Computed values

crystal, symmetry, method, volume [Å³ per atom]
orthorhombic O8Sn2TaV, "Immm, #71", PBEsol, 11.6